[DFT-r2SCAN] ordered In0.25Al0.75As0.5Sb0.5 (Cm): electron effective mass = 0.18 electron masses
[r2SCAN+D3(BJ)] SnSi5C6 (P-4m2) (remark: doubtful): electron effective mass = 0.29 electron masses
[DFT-r2SCAN] Ba1 Cd2 O4 Rb2 (C2/m): electron effective mass = 0.44 electron masses
[WC] Li1 Na1 O4 Se1 (F-43m): electron effective mass = 0.65 electron masses